Relaxed structures from a DFT study of CoCl2 adsorbed on Co/Si-terminated CoSi(100) precovered with 8.5 Cl per nm²

They can include metastable forms and reference structures, such as a clean host or a free molecule. Learned potentials proposed many of the starting structures, and made any amorphous part.

A slab (Cl12Co49Si48, net moment 1.2 μB), relaxed in rev-vdW-DF2 with the first 48 atoms held:
109
Lattice="12.4992 0 0 -3.1248 9.3744 0 0 0 30" pbc="T T F"
Co 0 2.219 6
Co 6.25 2.219 6
Co 3.125 5.344 6
Co 9.374 5.344 6
Co 0 8.469 6
Co 6.25 8.469 6
Si 0.983 0 6.055
Si 7.232 0 6.055
Si 4.107 3.125 6.055
Si 10.357 3.125 6.055
Si 0.983 6.25 6.055
Si 7.232 6.25 6.055
Si 4.687 0.58 6.874
Si 10.937 0.58 6.874
Co 2.468 1.562 6.929
Co 8.718 1.562 6.929
Si 1.562 3.704 6.874
Si 7.812 3.704 6.874
Co -0.657 4.687 6.929
Co 5.593 4.687 6.929
Si -1.562 6.829 6.874
Si 4.687 6.829 6.874
Co 2.468 7.812 6.929
Co 8.718 7.812 6.929
Co 4.687 2.468 8.21
Co 10.937 2.468 8.21
Co 1.562 5.593 8.21
Co 7.812 5.593 8.21
Co -1.562 8.718 8.21
Co 4.687 8.718 8.21
Si 0.58 1.562 8.264
Si 6.829 1.562 8.264
Si 3.704 4.687 8.264
Si 9.954 4.687 8.264
Si 0.58 7.812 8.264
Si 6.829 7.812 8.264
Co 5.344 0 9.139
Co 11.594 0 9.139
Si 3.125 0.983 9.084
Si 9.374 0.983 9.084
Co 2.219 3.125 9.139
Co 8.469 3.125 9.139
Si 0 4.107 9.084
Si 6.25 4.107 9.084
Co -0.906 6.25 9.139
Co 5.344 6.25 9.139
Si 3.125 7.232 9.084
Si 9.374 7.232 9.084
Co 0.006 2.208 10.403
Co 6.262 2.231 10.402
Co 3.149 5.359 10.406
Co 9.382 5.351 10.408
Co -0.004 8.459 10.429
Co 6.247 8.465 10.45
Si 4.105 3.118 10.48
Si 10.357 3.094 10.474
Si 0.989 6.24 10.477
Si 7.238 6.241 10.512
Si -2.146 9.357 10.514
Si 4.101 9.366 10.518
Co 2.482 1.526 11.295
Co 8.736 1.54 11.306
Si 1.575 3.661 11.3
Si 7.824 3.688 11.31
Co -0.624 4.617 11.282
Co 5.62 4.65 11.332
Si -1.546 6.787 11.303
Si 4.71 6.795 11.331
Co 2.502 7.775 11.347
Si 4.639 0.54 11.352
Si 10.907 0.541 11.375
Co 8.738 7.793 11.351
Co 1.586 5.555 12.539
Co 11.024 2.443 12.579
Co 4.763 2.464 12.552
Co 7.871 5.587 12.637
Si 0.636 1.558 12.727
Si 6.871 1.587 12.702
Si 10.001 4.653 12.681
Si 6.823 7.841 12.734
Co -1.586 8.62 12.655
Co 4.637 8.652 12.677
Si 3.735 4.691 12.764
Si 0.619 7.765 12.756
Co 2.32 3.054 13.383
Co 8.557 3.103 13.395
Co -0.816 6.065 13.357
Co 2.242 9.28 13.423
Co 5.366 6.132 13.463
Co 8.486 9.255 13.534
Si 3.105 7.066 13.649
Si 0.186 3.978 13.721
Si 6.381 3.98 13.693
Si 9.485 7.059 13.658
Si 3.734 1.417 14.287
Si 9.98 1.542 14.349
Cl 8.369 0.111 14.81
Co 7.469 6.99 14.754
Cl -0.987 9.363 14.789
Cl -1.631 6.423 15.365
Cl 2.926 2.916 15.64
Cl 2.388 6.526 15.581
Cl 5.491 6.468 15.602
Cl 5.123 0.362 15.653
Cl 11.422 0.624 15.695
Cl 9.203 3.083 15.666
Cl 6.114 3.471 15.721
Cl -0.059 3.762 15.805
Cl 8.241 6.969 16.787

A slab (Cl12Co49Si48), relaxed in rev-vdW-DF2 with the first 48 atoms held:
109
Lattice="12.4992 0 0 -3.1248 9.3744 0 0 0 30" pbc="T T F"
Co 0 2.219 6
Co 6.25 2.219 6
Co 3.125 5.344 6
Co 9.374 5.344 6
Co 0 8.469 6
Co 6.25 8.469 6
Si 0.983 0 6.055
Si 7.232 0 6.055
Si 4.107 3.125 6.055
Si 10.357 3.125 6.055
Si 0.983 6.25 6.055
Si 7.232 6.25 6.055
Si 4.687 0.58 6.874
Si 10.937 0.58 6.874
Co 2.468 1.562 6.929
Co 8.718 1.562 6.929
Si 1.562 3.704 6.874
Si 7.812 3.704 6.874
Co -0.657 4.687 6.929
Co 5.593 4.687 6.929
Si -1.562 6.829 6.874
Si 4.687 6.829 6.874
Co 2.468 7.812 6.929
Co 8.718 7.812 6.929
Co 4.687 2.468 8.21
Co 10.937 2.468 8.21
Co 1.562 5.593 8.21
Co 7.812 5.593 8.21
Co -1.562 8.718 8.21
Co 4.687 8.718 8.21
Si 0.58 1.562 8.264
Si 6.829 1.562 8.264
Si 3.704 4.687 8.264
Si 9.954 4.687 8.264
Si 0.58 7.812 8.264
Si 6.829 7.812 8.264
Co 5.344 0 9.139
Co 11.594 0 9.139
Si 3.125 0.983 9.084
Si 9.374 0.983 9.084
Co 2.219 3.125 9.139
Co 8.469 3.125 9.139
Si 0 4.107 9.084
Si 6.25 4.107 9.084
Co -0.906 6.25 9.139
Co 5.344 6.25 9.139
Si 3.125 7.232 9.084
Si 9.374 7.232 9.084
Co -0.003 2.221 10.406
Co 6.282 2.225 10.386
Si 4.119 3.13 10.441
Co 3.14 5.343 10.403
Co 6.244 8.445 10.428
Co -0.014 8.459 10.425
Si 10.34 3.13 10.491
Co 9.376 5.365 10.457
Si 0.983 6.221 10.478
Si 7.245 6.228 10.538
Si -2.158 9.356 10.516
Si 4.122 9.357 10.49
Si 10.89 0.547 11.335
Si 4.702 0.568 11.257
Co 2.471 1.536 11.333
Co 8.718 1.538 11.286
Si 1.556 3.679 11.305
Si 7.827 3.708 11.336
Co -0.649 4.648 11.348
Co 5.642 4.638 11.322
Si 4.717 6.75 11.327
Co 2.485 7.803 11.294
Si -1.539 6.789 11.37
Co 8.782 7.765 11.376
Co 4.745 2.455 12.49
Co 10.96 2.451 12.566
Co 1.609 5.57 12.574
Si 0.572 7.817 12.628
Co 4.652 8.589 12.639
Si 6.873 1.53 12.705
Si 0.56 1.586 12.701
Si 3.729 4.608 12.695
Si 6.845 7.857 12.68
Co -1.559 8.705 12.709
Co 7.888 5.631 12.75
Si 10.028 4.706 12.867
Co 2.266 3.057 13.446
Co 8.495 3.067 13.397
Co 2.169 9.347 13.419
Co 8.467 9.265 13.437
Si 3.271 1.04 13.507
Co 5.331 6.023 13.544
Co -0.745 6.121 13.523
Si 3.191 7.023 13.477
Si 6.279 3.784 13.694
Si 0.081 3.933 13.69
Si 9.562 7.15 13.781
Si 9.877 1.405 14.286
Co 1.375 7.417 14.612
Cl 5.191 9.271 14.754
Cl 7.102 6.051 14.878
Cl 2.026 0.054 14.977
Cl 2.63 3.301 15.549
Cl 4.097 6.311 15.455
Cl -0.482 3.35 15.645
Cl 11.21 0.302 15.65
Cl 8.922 2.833 15.67
Cl 5.783 3.27 15.674
Cl -0.033 6.295 15.699
Cl 2.08 9.207 15.664
Cl 9.57 6.978 15.925

A slab (Cl12Co49Si48, net moment 1.2 μB), relaxed in rev-vdW-DF2 with the first 48 atoms held:
109
Lattice="12.4992 0 0 -3.1248 9.3744 0 0 0 30" pbc="T T F"
Co 0 2.219 6
Co 6.25 2.219 6
Co 3.125 5.344 6
Co 9.374 5.344 6
Co 0 8.469 6
Co 6.25 8.469 6
Si 0.983 0 6.055
Si 7.232 0 6.055
Si 4.107 3.125 6.055
Si 10.357 3.125 6.055
Si 0.983 6.25 6.055
Si 7.232 6.25 6.055
Si 4.687 0.58 6.874
Si 10.937 0.58 6.874
Co 2.468 1.562 6.929
Co 8.718 1.562 6.929
Si 1.562 3.704 6.874
Si 7.812 3.704 6.874
Co -0.657 4.687 6.929
Co 5.593 4.687 6.929
Si -1.562 6.829 6.874
Si 4.687 6.829 6.874
Co 2.468 7.812 6.929
Co 8.718 7.812 6.929
Co 4.687 2.468 8.21
Co 10.937 2.468 8.21
Co 1.562 5.593 8.21
Co 7.812 5.593 8.21
Co -1.562 8.718 8.21
Co 4.687 8.718 8.21
Si 0.58 1.562 8.264
Si 6.829 1.562 8.264
Si 3.704 4.687 8.264
Si 9.954 4.687 8.264
Si 0.58 7.812 8.264
Si 6.829 7.812 8.264
Co 5.344 0 9.139
Co 11.594 0 9.139
Si 3.125 0.983 9.084
Si 9.374 0.983 9.084
Co 2.219 3.125 9.139
Co 8.469 3.125 9.139
Si 0 4.107 9.084
Si 6.25 4.107 9.084
Co -0.906 6.25 9.139
Co 5.344 6.25 9.139
Si 3.125 7.232 9.084
Si 9.374 7.232 9.084
Co -0.007 2.222 10.426
Co 6.261 2.231 10.41
Co 9.392 5.341 10.424
Co 3.145 5.356 10.404
Co -0.001 8.463 10.422
Co 6.263 8.465 10.413
Si 4.103 3.132 10.479
Si 10.355 3.115 10.536
Si 0.983 6.241 10.484
Si 7.247 6.219 10.509
Si -2.132 9.367 10.512
Si 4.097 9.371 10.461
Si 10.959 0.531 11.282
Co 8.733 1.525 11.345
Co 2.495 1.551 11.286
Si 1.558 3.696 11.337
Si 7.823 3.689 11.317
Co -0.629 4.637 11.322
Co 5.624 4.66 11.331
Si -1.539 6.783 11.312
Si 4.696 6.774 11.322
Co 2.494 7.782 11.307
Co 8.735 7.775 11.348
Si 4.637 0.538 11.358
Co 4.668 8.67 12.521
Co 4.74 2.474 12.558
Co 1.673 5.636 12.559
Co 7.899 5.557 12.644
Co -1.58 8.639 12.641
Si 0.682 1.619 12.718
Si 6.825 1.552 12.717
Co 10.923 2.28 12.662
Si 6.785 7.83 12.699
Si 3.784 4.726 12.804
Si 0.652 7.797 12.758
Si 10.071 4.605 12.868
Co 8.503 3.013 13.405
Co 2.289 3.141 13.435
Co -0.789 6.112 13.403
Co 2.3 9.272 13.427
Co 8.401 9.279 13.434
Co 5.441 6.151 13.504
Si 9.26 0.753 13.627
Si 9.515 7.082 13.626
Si 6.321 3.956 13.7
Si 3.219 7.141 13.696
Si 0.545 4.433 14.134
Si 3.755 1.444 14.291
Cl 2.147 0.048 14.746
Co 7.557 7.257 14.74
Cl 11.659 1.631 14.841
Cl 9.305 3.959 15.205
Cl -1.601 6.618 15.409
Cl 5.137 0.369 15.632
Cl 8.624 0.643 15.621
Cl 5.709 6.509 15.648
Cl 2.96 2.893 15.681
Cl 6.171 3.434 15.739
Cl 2.602 6.632 15.672
Cl 0.228 4.234 16.189
Cl 8.346 8.166 16.506

A slab (Cl12Co49Si48), relaxed in rev-vdW-DF2 with the first 48 atoms held:
109
Lattice="12.4992 0 0 -3.1248 9.3744 0 0 0 30" pbc="T T F"
Co 0 2.219 6
Co 6.25 2.219 6
Co 3.125 5.344 6
Co 9.374 5.344 6
Co 0 8.469 6
Co 6.25 8.469 6
Si 0.983 0 6.055
Si 7.232 0 6.055
Si 4.107 3.125 6.055
Si 10.357 3.125 6.055
Si 0.983 6.25 6.055
Si 7.232 6.25 6.055
Si 4.687 0.58 6.874
Si 10.937 0.58 6.874
Co 2.468 1.562 6.929
Co 8.718 1.562 6.929
Si 1.562 3.704 6.874
Si 7.812 3.704 6.874
Co -0.657 4.687 6.929
Co 5.593 4.687 6.929
Si -1.562 6.829 6.874
Si 4.687 6.829 6.874
Co 2.468 7.812 6.929
Co 8.718 7.812 6.929
Co 4.687 2.468 8.21
Co 10.937 2.468 8.21
Co 1.562 5.593 8.21
Co 7.812 5.593 8.21
Co -1.562 8.718 8.21
Co 4.687 8.718 8.21
Si 0.58 1.562 8.264
Si 6.829 1.562 8.264
Si 3.704 4.687 8.264
Si 9.954 4.687 8.264
Si 0.58 7.812 8.264
Si 6.829 7.812 8.264
Co 5.344 0 9.139
Co 11.594 0 9.139
Si 3.125 0.983 9.084
Si 9.374 0.983 9.084
Co 2.219 3.125 9.139
Co 8.469 3.125 9.139
Si 0 4.107 9.084
Si 6.25 4.107 9.084
Co -0.906 6.25 9.139
Co 5.344 6.25 9.139
Si 3.125 7.232 9.084
Si 9.374 7.232 9.084
Co -0.002 2.215 10.439
Co 6.244 2.22 10.438
Co 9.394 5.344 10.394
Co 3.148 5.354 10.408
Co 0.027 8.473 10.41
Co 6.278 8.483 10.409
Si 0.987 0.001 10.476
Si 4.104 3.103 10.528
Si 10.36 3.095 10.513
Si 0.994 6.253 10.452
Si 7.24 6.259 10.451
Si 4.104 9.373 10.477
Si 4.687 0.578 11.343
Si 10.951 0.58 11.346
Co 2.503 1.519 11.343
Co 8.749 1.534 11.329
Si 1.585 3.646 11.335
Si 7.825 3.657 11.32
Co -0.653 4.649 11.321
Co 5.584 4.677 11.34
Si -1.536 6.803 11.283
Si 4.712 6.815 11.306
Co 2.478 7.794 11.341
Co 8.711 7.801 11.342
Co 1.598 5.586 12.509
Co 7.851 5.578 12.502
Co -1.547 8.673 12.541
Co 4.7 8.679 12.544
Co 4.765 2.508 12.727
Co 11.027 2.496 12.738
Si 3.7 4.803 12.741
Si 9.946 4.754 12.695
Si 0.636 1.502 12.763
Si 6.868 1.52 12.751
Si 0.601 7.776 12.777
Si 6.864 7.779 12.822
Si 9.353 0.788 13.542
Co 2.277 3.014 13.533
Co 8.511 3.014 13.537
Si 0.141 4.11 13.52
Si 6.371 4.115 13.511
Co -0.856 6.137 13.459
Co 5.421 6.19 13.525
Co 2.243 9.294 13.455
Co 8.483 9.284 13.503
Si 9.496 7.134 13.559
Si 3.122 0.707 13.683
Si 3.201 7.155 13.691
Cl 10.36 3.086 14.916
Cl 4.116 3.181 14.899
Co 7.159 7.948 15.288
Cl 0.983 3.356 15.398
Cl 7.256 3.401 15.408
Cl 5.712 0.404 15.526
Cl 8.795 0.198 15.618
Cl -0.7 6.212 15.61
Cl 2.53 6.522 15.58
Cl 8.777 6.487 15.573
Cl 11.809 0.122 15.694
Cl 2.532 0.35 15.665
Cl 5.672 6.388 15.755

A slab (Cl12Co49Si48, net moment 2.8 μB), relaxed in rev-vdW-DF2 with the first 48 atoms held:
109
Lattice="12.4992 0 0 -3.1248 9.3744 0 0 0 30" pbc="T T F"
Co 0 2.219 6
Co 6.25 2.219 6
Co 3.125 5.344 6
Co 9.374 5.344 6
Co 0 8.469 6
Co 6.25 8.469 6
Si 0.983 0 6.055
Si 7.232 0 6.055
Si 4.107 3.125 6.055
Si 10.357 3.125 6.055
Si 0.983 6.25 6.055
Si 7.232 6.25 6.055
Si 4.687 0.58 6.874
Si 10.937 0.58 6.874
Co 2.468 1.562 6.929
Co 8.718 1.562 6.929
Si 1.562 3.704 6.874
Si 7.812 3.704 6.874
Co -0.657 4.687 6.929
Co 5.593 4.687 6.929
Si -1.562 6.829 6.874
Si 4.687 6.829 6.874
Co 2.468 7.812 6.929
Co 8.718 7.812 6.929
Co 4.687 2.468 8.21
Co 10.937 2.468 8.21
Co 1.562 5.593 8.21
Co 7.812 5.593 8.21
Co -1.562 8.718 8.21
Co 4.687 8.718 8.21
Si 0.58 1.562 8.264
Si 6.829 1.562 8.264
Si 3.704 4.687 8.264
Si 9.954 4.687 8.264
Si 0.58 7.812 8.264
Si 6.829 7.812 8.264
Co 5.344 0 9.139
Co 11.594 0 9.139
Si 3.125 0.983 9.084
Si 9.374 0.983 9.084
Co 2.219 3.125 9.139
Co 8.469 3.125 9.139
Si 0 4.107 9.084
Si 6.25 4.107 9.084
Co -0.906 6.25 9.139
Co 5.344 6.25 9.139
Si 3.125 7.232 9.084
Si 9.374 7.232 9.084
Co 0.005 2.207 10.409
Co 6.255 2.207 10.41
Co 3.148 5.362 10.404
Co 9.397 5.361 10.405
Co 0 8.464 10.438
Co 6.249 8.463 10.439
Si 4.106 3.098 10.474
Si 10.355 3.098 10.473
Si 0.989 6.261 10.469
Si 7.239 6.26 10.47
Si -2.142 9.351 10.535
Si 4.107 9.351 10.538
Co 2.482 1.533 11.31
Co 8.73 1.533 11.311
Si 1.584 3.667 11.284
Si 7.834 3.667 11.287
Co -0.643 4.626 11.302
Co 5.608 4.626 11.301
Si -1.53 6.792 11.327
Si 4.72 6.793 11.327
Si 4.636 0.551 11.37
Si 10.885 0.55 11.368
Co 2.509 7.794 11.361
Co 8.758 7.794 11.358
Co 1.576 5.58 12.519
Co 7.828 5.581 12.523
Co 4.752 2.491 12.59
Co 10.999 2.489 12.586
Si 0.63 1.537 12.725
Si 6.881 1.538 12.729
Si 3.688 4.702 12.714
Si 9.938 4.702 12.717
Co -1.601 8.602 12.724
Co 4.649 8.602 12.729
Si 0.622 7.75 12.771
Si 6.872 7.748 12.774
Co 2.252 3.078 13.427
Co 8.5 3.079 13.433
Co -0.88 6.113 13.413
Co 5.369 6.11 13.41
Co 2.228 9.308 13.439
Co 8.478 9.306 13.436
Si 0.135 3.989 13.508
Si 6.385 3.995 13.513
Si 3.143 7.061 13.677
Si 9.391 7.063 13.679
Si 3.663 1.464 14.301
Si 9.909 1.459 14.299
Cl -0.938 9.26 14.86
Cl 5.316 9.26 14.874
Cl -0.527 4.874 15.4
Cl 5.723 4.894 15.414
Cl 5.18 0.657 15.674
Cl 11.438 0.675 15.658
Cl 2.701 2.954 15.68
Cl 8.945 2.953 15.69
Cl 2.734 6.729 15.718
Cl 9.025 6.748 15.738
Cl 1.31 0.785 18.354
Co -0.888 8.308 18.36
Cl 0.088 6.49 18.473

A slab (Cl10Co48Si48), relaxed in rev-vdW-DF2 with the first 48 atoms held:
106
Lattice="12.4992 0 0 -3.1248 9.3744 0 0 0 30" pbc="T T F"
Co 0 2.219 6
Co 6.25 2.219 6
Co 3.125 5.344 6
Co 9.374 5.344 6
Co 0 8.469 6
Co 6.25 8.469 6
Si 0.983 0 6.055
Si 7.232 0 6.055
Si 4.107 3.125 6.055
Si 10.357 3.125 6.055
Si 0.983 6.25 6.055
Si 7.232 6.25 6.055
Si 4.687 0.58 6.874
Si 10.937 0.58 6.874
Co 2.468 1.562 6.929
Co 8.718 1.562 6.929
Si 1.562 3.704 6.874
Si 7.812 3.704 6.874
Co -0.657 4.687 6.929
Co 5.593 4.687 6.929
Si -1.562 6.829 6.874
Si 4.687 6.829 6.874
Co 2.468 7.812 6.929
Co 8.718 7.812 6.929
Co 4.687 2.468 8.21
Co 10.937 2.468 8.21
Co 1.562 5.593 8.21
Co 7.812 5.593 8.21
Co -1.562 8.718 8.21
Co 4.687 8.718 8.21
Si 0.58 1.562 8.264
Si 6.829 1.562 8.264
Si 3.704 4.687 8.264
Si 9.954 4.687 8.264
Si 0.58 7.812 8.264
Si 6.829 7.812 8.264
Co 5.344 0 9.139
Co 11.594 0 9.139
Si 3.125 0.983 9.084
Si 9.374 0.983 9.084
Co 2.219 3.125 9.139
Co 8.469 3.125 9.139
Si 0 4.107 9.084
Si 6.25 4.107 9.084
Co -0.906 6.25 9.139
Co 5.344 6.25 9.139
Si 3.125 7.232 9.084
Si 9.374 7.232 9.084
Co 0.003 2.219 10.406
Co 6.261 2.21 10.41
Co 3.136 5.356 10.412
Co 9.405 5.351 10.399
Co 0.004 8.464 10.441
Co 6.243 8.46 10.435
Si 4.106 3.101 10.476
Si 10.359 3.099 10.481
Si 0.986 6.25 10.486
Si 7.242 6.248 10.468
Si 4.104 9.348 10.536
Si -2.138 9.371 10.506
Co 2.485 1.539 11.302
Co 8.734 1.531 11.307
Si 1.566 3.674 11.309
Si 7.846 3.669 11.293
Co -0.643 4.635 11.314
Co 5.63 4.625 11.303
Si -1.535 6.793 11.328
Si 4.716 6.786 11.321
Co 8.745 7.805 11.308
Si 4.638 0.544 11.376
Si 10.888 0.545 11.362
Co 2.505 7.782 11.365
Co 7.865 5.596 12.542
Co 4.775 2.492 12.58
Co 10.998 2.452 12.595
Co 1.552 5.577 12.571
Co -1.568 8.659 12.648
Si 6.892 1.535 12.721
Si 0.622 1.581 12.725
Si 9.973 4.641 12.722
Si 3.689 4.71 12.703
Co 4.646 8.588 12.72
Si 0.623 7.75 12.8
Si 6.865 7.754 12.758
Co 2.294 3.08 13.41
Co 8.51 3.06 13.442
Co -0.901 6.108 13.427
Co 5.376 6.102 13.401
Co 2.255 9.29 13.437
Si 6.406 4 13.515
Si 9.375 7.134 13.509
Co 8.479 9.27 13.459
Si 0.14 4.008 13.71
Si 3.138 7.043 13.686
Si 9.907 1.384 14.287
Si 3.738 1.467 14.298
Cl -0.914 9.339 14.824
Cl 5.284 9.217 14.859
Cl 5.793 4.942 15.425
Cl 10.314 6.47 15.395
Cl 11.4 0.42 15.685
Cl 5.236 0.593 15.665
Cl 8.964 2.86 15.702
Cl 2.901 2.969 15.666
Cl 2.771 6.695 15.74
Cl -0.215 3.829 15.791
